Computed values

Within GGA-PBEsol, Co3IrAl3Ga (Pmmm, orthorhombic) is found to have an energy relative to the composition-weighted average of Co3IrAl4 and Co3IrGa4 in their Pmmm forms of -17.48 meV/atom, a Poisson's ratio (Hill) of 0.274, a longitudinal acoustic velocity (polycrystalline average) of 6.250 km/s, a S-wave velocity of the polycrystalline material of 3.489 km/s and a θ_D from elastic constants of 506.4 K.